Computed values

LAK on r²SCAN geometries run on a-InGaZnO4 (low density, 5.53 g/cc), O atom (neighbours Ga at 1.91 Å (which has 4 O), Zn at 1.99 Å (4 O), Zn at 1.99 Å (4 O), Zn at 2.07 Å (4 O); 2.94 Å from the defect) at an O vacancy (charge +1; the missing O was bonded to 1 In, 1 Ga and 1 Zn; nearest metals Ga at 1.7 Å, Zn at 1.9 Å, In at 2.3 Å, Ga at 2.8 Å and Ga at 3.3 Å) (remark: a learned potential made the glass; this form is never the stable one in HSE06) finished: atomic s spin population ρ_s in the PAW sphere = 0.005 electrons, on-site p spin magnetisation within the PAW radius = 0.055 electrons